Simulation summary

orthorhombic K₂Zn₃Se₄ (Ibam), neutral Se monovacancy | r2SCAN+rVV10 | vacancy-induced change in total magnetic moment 0.00 Bohr magnetons
tetragonal HeMo₅₄ (P-4m2), without spin polarization | r2SCAN | mean atomic volume 15.4 A^3/atom
orthorhombic HfNb₂Mo (Immm), (013)-oriented surface | r2SCAN | surface energy per unit area 2.36 J/m^2
tetragonal SrGe₃ (I4/mmm) | r2SCAN | B0 50 GPa
cubic MgPdTe (F-43m) | r2SCAN | surface energy of the most stable facet and termination 0.53 J/m^2
cubic Zr₄Re₂N (Fd-3m), (211)-oriented surface | r2SCAN | surface energy per unit area 2.31 J/m^2
B2 PdBe (Pm-3m) | r2SCAN | net magnetization 0.00 Bohr magnetons per atom
tetragonal AgHg₂AlSe₄ (I-42m) | r2SCAN | B0 54 GPa